First-principles data

When one nitrogen atom captured by a single vacancy in tantalum metal (space group Im-3m) (equilibrium vacancies, 1 bar N2, compound formation excluded) is calculated with RPBE on rescaled r2SCAN geometries (remark: not checked against measurements), the log10 of the solubility in N atoms per host atom (100 °C) is -8.6, the log10 of the solubility in N atoms per host atom (400 °C) is -6.2 and the log10 of the solubility in N atoms per host atom (800 °C) is -5.0.

When nitrogen in an interstitial position in cobalt monosilicide (space group P2_13) (1 bar N2 atmosphere, in the absence of compound formation) is calculated with PBEsol on rescaled r2SCAN geometries (remark: not checked against measurements), the log10 of the solubility in N atoms per host atom (100 °C) is -41.5, the log10 of the solubility in N atoms per host atom (400 °C) is -25.0 and the log10 of the solubility in N atoms per host atom (800 °C) is -17.3.